Computed values

| Crystal | System | Functional | Remark | Result |
|---|---|---|---|---|
| SiCl₂(CH₃)₂* → SiCl₂CH₃* + CH₃* on W(110) | - | optB88-vdW//rev-vdW-DF2 | not checked against measurements | reaction energy (each species adsorbed separately) -1.39 eV |
| the reaction N2H4* + Cl* → NH2NH* + HCl* on Mo(110) precovered with 5.3 Cl per nm² | 1.12 nm² cell | r²SCAN+rVV10//rev-vdW-DF2 | not checked against measurements; the layer rearranges into a higher form than its reference, and a lower one may exist; an adsorbed state may be short-lived | reaction energy (each species adsorbed separately) 1.02 eV |
| reaction Rh(acac)3* + H* → Rh(acac)2* + Hacac* on Rh(111) | Hacac: acetylacetone (enol), acac: acetylacetonate | rev-vdW-DF2 | this method puts whole depositions too far uphill | reaction energy (each species adsorbed separately) -1.19 eV |
| fragmentation of adsorbed SiHN(CH₃)₂ into N(CH₃)₂ and SiH adspecies on Si-terminated NiSi₂(111) | - | optB88-vdW//rev-vdW-DF2 | not checked against measurements | reaction energy (each species adsorbed separately) -0.01 eV |
| the reaction Ir(CO)3* → Ir(CO)2* + CO* on Ir(111) | - | RPBE//rev-vdW-DF2 | this method puts whole depositions too far uphill | reaction energy (each species adsorbed separately) -0.39 eV |
| clean Ge(001)-2x1 | reaction SiH3CH3(g) → SiH2CH3* + H* (dissociative adsorption; SiH2CH3 goes to the Ge atom and H to the B atom) at the two atoms of one dimer (bare Ge and bare B), in-plane supercell area 2.56 nm² | RPBE//r²SCAN+rVV10 | not checked against measurements | reaction energy (from the separated reactants to the product) -1.08 eV |
| amorphous SiO₂ film surface with an areal OH density of 4.1/nm² | reaction O-H* + MoO2Br2 → O-MoO2Br* + HBr, in-plane cell area 1.45 nm² | HSE06-D3(BJ)//r²SCAN+rVV10 | not checked against measurements; one patch of a glass that a learned potential made; the slab has a lower form | reaction energy (from the separated reactants to the adsorbed products) -0.28 eV; reaction energy (from the separated reactants to the separated products) 0.12 eV; desorption energy of the gaseous product 0.40 eV |
| scission of a ring bond in cyclo[CCCH₂CH₂CH(O)CH]*, yielding CCH₂CH₂CH(O)CHC*, on Ru(0001) | - | optB88-vdW//rev-vdW-DF2 | not checked against measurements | reaction energy (each species adsorbed separately) -0.94 eV |